niobium selenide (Nb₅Se₄) [#87], (001) surface plane, 6.8 Å thick film by DFT (LDA) -> density of states within about 0.2 eV of the Fermi level 0.669 states/eV per atom
Ti-Mo-Pd compound Ti₂MoPd [#225] by DFT (PBEsol) -> density of states within about 0.2 eV of the Fermi level 0.474 states/eV per atom, mean Fermi velocity 3.738 10⁵ m/s
Ni-Cu-Al compound NiCuAl₂ [#225], (110) surface plane, 4.1 Å thick film by hybrid DFT (HSE06) -> density of states within about 0.2 eV of the Fermi level 0.240 states/eV per atom
MoVSe₂Te₂ [#6], 2D slab, 2L by hybrid DFT (HSE06) -> density of states within about 0.2 eV of the Fermi level 0.118 states/eV per atom, spin polarisation near the Fermi level -64.45 %, largest spin moment on one atom 1.557 μB
scandium carbide (Sc₂C) [#164], (101̄0) surface plane, 8.5 Å thick film by WC -> density of states within about 0.2 eV of the Fermi level 1.170 states/eV per atom
Ti2TaMo2 [R-3m], (0001) surface, 13.9 Å film by DFT (r2SCAN) -> density of states within about 0.2 eV of the Fermi level 1.152 states/eV per atom
hafnium zirconium niobium nitride (Hf₂Zr₂NbN₅) [#107] by hybrid DFT (HSE06) -> density of states within about 0.2 eV of the Fermi level 0.253 states/eV per atom
V-Ni-Ga compound VNiGa [#194], (112̄0) surface plane, 8.2 Å thick film by HSEsol+SOC -> density of states within about 0.2 eV of the Fermi level 0.407 states/eV per atom
Co-Zn compound Co₄Zn [#87], (110) surface plane, 11.8 Å thick film by DFT (r2SCAN) -> density of states within about 0.2 eV of the Fermi level 0.724 states/eV per atom, spin polarisation near the Fermi level -58.02 %, largest spin moment on one atom 2.067 μB
CsCl-type GdCu by DFT (PBEsol) -> density of states within about 0.2 eV of the Fermi level 0.856 states/eV per atom, mean Fermi velocity 4.400 10⁵ m/s, spin polarisation near the Fermi level 2.40 %, largest spin moment on one atom 7.025 μB
Cr-Ru compound CrRu₃ [#194], (101̄0) surface plane, 11.5 Å thick film by r2SCAN+rVV10 -> density of states within about 0.2 eV of the Fermi level 1.047 states/eV per atom
RhAl2 [P-62m], (10-10) surface, 18.4 Å film by DFT (LDA) -> density of states within about 0.2 eV of the Fermi level 0.381 states/eV per atom
Ta-Pt compound Ta₃Pt₄, film, in (110) orientation,, thickness: approx. 7 Å by DFT (r2SCAN) -> density of states within about 0.2 eV of the Fermi level 0.593 states/eV per atom
V-Pd compound VPd [#129], (100) surface plane, 18.3 Å thick film by DFT (r2SCAN) (remark: doubtful: a missing or small moment may come from starting with too little spin, or none) -> density of states within about 0.2 eV of the Fermi level 1.079 states/eV per atom
copper germanide (Cu₃Ge) [#221], (311) surface plane, 5.5 Å thick film by DFT (r2SCAN) -> density of states within about 0.2 eV of the Fermi level 0.305 states/eV per atom
lanthanum palladium zinc germanide (LaPdZnGe₂) [#119], (100) surface plane, 8.4 Å thick film by hybrid DFT (HSE06) -> density of states within about 0.2 eV of the Fermi level 0.377 states/eV per atom
Mn3Ni2 [P4/mmm], (101) surface, 10.8 Å film by HSEsol -> density of states within about 0.2 eV of the Fermi level 0.198 states/eV per atom, spin polarisation near the Fermi level 18.24 %, largest spin moment on one atom 4.389 μB
La-Y-Ga compound LaYGa₂ [#123], (110) surface plane, 15.3 Å thick film by optPBE-vdW -> density of states within about 0.2 eV of the Fermi level 0.625 states/eV per atom
Nb-Co-Ga compound NbCo₂Ga [#225], (110) surface plane, 6.2 Å thick film by DFT (PBEsol) -> density of states within about 0.2 eV of the Fermi level 0.872 states/eV per atom, spin polarisation near the Fermi level -2.95 %
Ca₃Cu₂O₄Br₂ [#139], 2D slab, layer count 1 by MGGAC -> density of states within about 0.2 eV of the Fermi level 0.141 states/eV per atom
Ti-Ir compound TiIr, film, in (010) orientation,, ~8 Å thick ({110} of the parent tetragonal lattice) by hybrid DFT (HSE06) -> density of states within about 0.2 eV of the Fermi level 0.556 states/eV per atom
Ba-Zn-In-Sn compound BaZn₂InSn [#129] by r2SCAN+SOC -> density of states within about 0.2 eV of the Fermi level 0.322 states/eV per atom
Ca-Ag-In compound Ca₂Ag₃In₂ [#12], (100) surface plane, 5.1 Å thick film by DFT (PBEsol) (remark: doubtful) -> density of states within about 0.2 eV of the Fermi level 0.502 states/eV per atom
Ti-Ni-Cu compound TiNi₅Cu₂ [#139], (100) surface plane, 7.2 Å thick film by v2-sregTM -> density of states within about 0.2 eV of the Fermi level 0.763 states/eV per atom